Simulation summary

bare W(110) versus amorphous SiO2 with 4.1 OH per nm², initial uptake of HfCl4 after the inhibitor 1-hexene (100 Pa; a layer with a one-molecule gap in each cell wherever it stays), precursor at 10 Pa
functional: transition-state theory on r²SCAN+rVV10 (no better than guessing on published processes)
remark: this method missed its lab check on sticking probabilities; first steps on ideal surfaces, not a film's selectivity; one patch of a glass that a learned potential made; the limits are for a further step that takes 1 s or no time; the slab has a lower form; this approach missed its lab check on selectivity; uptake on SiO2 is rough; uptake on W(110) is rough
lower bound on the orders of magnitude by which uptake is faster on W(110) than on SiO2 at 250 °C: -4.2
lower bound on the orders of magnitude by which uptake is faster on W(110) than on SiO2 at 350 °C: -6.3
upper end of the range of log10(rate on W(110) / rate on SiO2) for uptake at 250 °C: -0.3
upper end of the range of log10(rate on W(110) / rate on SiO2) for uptake at 350 °C: -0.8